According to rev-vdW-DF2, a neutral O interstitial in HgGeSb2Te5 (P3m1) (36-atom cell) has a computed energy gap between occupied and unoccupied states of 0.000 eV.
According to PBE+D3(BJ), the neutral v(W) defect (site 2 of 2) in ordered W0.75Mo0.25Se2 (P-6m2) (36-atom cell) has a computed energy gap between occupied and unoccupied states of 0.000 eV.
At the SCAN level, the neutral In(As) defect (next to 1 Ga and 3 In) in InGaPAs (P3m1) (32-atom cell) shows a computed energy gap between occupied and unoccupied states of 0.000 eV.
According to DFT (PBEsol), the Mg(In) defect (next to 2 As and 2 Sb) in In2Al2AsSb3 (Pmm2) (1 in 8) has a computed energy gap between occupied and unoccupied states of 0.000 eV.
According to DFT (PBE), Ru substituting for Co (site 3 of 4) in Co8GeSi7 (R3) (12.5% Ru) (remark: doubtful: the moment doesn't fit the electron count, so bands are partly filled on this k-mesh) has a computed energy gap between occupied and unoccupied states of 0.000 eV.
At the DFT (r2SCAN) level, the Hg(Ga) defect in Ga2MoO6 (P42/mnm) (1 in 8) shows a computed energy gap between occupied and unoccupied states of 0.000 eV.
At the SCAN level, the neutral v(W) defect (site 1 of 2) in WSeS (tungsten sulfoselenide) (C2/m) (24-atom cell) shows a computed energy gap between occupied and unoccupied states of 0.073 eV.
According to DFT (PBE), the As(Si) defect (site 4 of 6) in ordered Ge0.4Si0.6 (Cm) (1 in 18) has a computed energy gap between occupied and unoccupied states of 0.000 eV.
According to DFT (r2SCAN), Pb substituting for Al in Ga3AlAs3Sb (Amm2) (1 in 4) has a computed energy gap between occupied and unoccupied states of 0.000 eV.
According to DFT-LDA, PbSnSeTe (R3m) has a computed energy gap between occupied and unoccupied states of 0.122 eV.
According to AM05, Bi substituting for Se in Zn2SSe (R3m) (25% Bi) has a computed energy gap between occupied and unoccupied states of 0.000 eV.
According to PBE+D2, the Mn(Li) defect in LiH2N (P42/ncm) (25% Mn) (remark: doubtful: the moment doesn't fit the electron count, so bands are partly filled on this k-mesh) has a computed energy gap between occupied and unoccupied states of 0.000 eV.
At the hybrid DFT (HSE06) level, the N(O) defect in a sheet of MgTiO3 (magnesium titanate) (1 in 18) shows a computed energy gap between occupied and unoccupied states of 2.606 eV, a total magnetization of the cell of 1 μB and a largest on-site spin moment of 0.557 μB.
According to optB86b-vdW, the neutral H(i) defect in 2H-silicon (36-atom cell) has a computed energy gap between occupied and unoccupied states of 0.000 eV.
At the PBE+D3(BJ) level, the Fe(Mo) defect (next to 6 S) in ordered MoS1.5Se0.5 (Pmn21) (25% Fe) (remark: doubtful: the moment doesn't fit the electron count, so bands are partly filled on this k-mesh) shows a computed energy gap between occupied and unoccupied states of 0.000 eV.
At the PBE0 level, the neutral v(Ti) defect in rutile titanium dioxide (24-atom cell) shows a computed energy gap between occupied and unoccupied states of 2.152 eV, a total magnetization of the cell of 4 μB and a largest on-site spin moment of 1.005 μB.
According to DFT-LDA, Sn substituting for In (site 2 of 2) in In2Ga2AlSb5 (Cm) (1 in 6) has a computed energy gap between occupied and unoccupied states of 0.000 eV.
At the DFT-LDA level, the Hg(Ga) defect (next to 3 As and 1 Sb) in In2GaSbAs2 (P3m1) (1 in 6) shows a computed energy gap between occupied and unoccupied states of 0.000 eV.
At the TPSS level, the Ga(Al) defect (next to 1 As and 3 Sb) in Al3BiAsSb (P3m1) (1 in 12) shows a computed energy gap between occupied and unoccupied states of 0.083 eV.
According to hybrid DFT (HSE06), a neutral S vacancy (next to 3 Zr) in ZrTiS4 (P-3m1) (24-atom cell) (remark: doubtful: the moment doesn't fit the electron count, so bands are partly filled on this k-mesh) has a computed energy gap between occupied and unoccupied states of 0.000 eV, a total magnetization of the cell of 1.498 μB and a largest on-site spin moment of 0.177 μB.
According to DFT (PBEsol), a neutral C vacancy (site 4 of 6) in PbSiC2 (P3m1) (36-atom cell) has a computed energy gap between occupied and unoccupied states of 0.000 eV.
At the hybrid DFT (HSE06) level, a vanadium atom occupying a W lattice site in 2H-tungsten diselenide (under -0.5% of biaxial strain in the (0001) plane, 12.5% V) shows a computed energy gap between occupied and unoccupied states of 0.000 eV.
According to DFT (PBE), the neutral v(N) defect (site 2 of 2) in Sc2AlN3 (Immm) (30-atom cell) has a computed energy gap between occupied and unoccupied states of 0.000 eV.
At the DFT (PBEsol) level, the neutral Pb(Se) defect (site 2 of 3) in ordered PbSe0.5Te0.5 (P1) (24-atom cell) shows a computed energy gap between occupied and unoccupied states of 0.000 eV.